Crystal; Space group; System; Theory; Surface energy [J/m2]
Mg3CdS4; Pm-3m; (210) surface; DFT (r2SCAN); 0.68
Ti2HfO6(110); Pbcn, no. 60; -; DFT (r2SCAN); 1.24